[DFT (PBEsol)] BeFeCoSi(110) surface [F-43m, #216], 3.8 Å thick layer (remark: doubtful): work function φ = 5.01 eV